hexagonal GaS, zinc replacing sulfur (Zn_S), substitution level 1/16; r²SCAN (remark: doubtful: it includes the strain energy of another functional's geometry); substitution energy: 3.88 eV
Hf3ZrCN3 (space group Pm-3m), oxygen replacing nitrogen (O_N), substitution level 1/12; GGA-PBEsol; substitution energy: -1.32 eV
In3S4 (space group I41/amd), Zn substituting for In (6-fold site), 1 in 12; GGA-PBEsol; substitution energy: -0.53 eV
tetradymite-type Bi2Te2Se (space group R-3m), arsenic replacing bismuth (As_Bi), substitution level 1/14; rVV10; substitution energy: 0.71 eV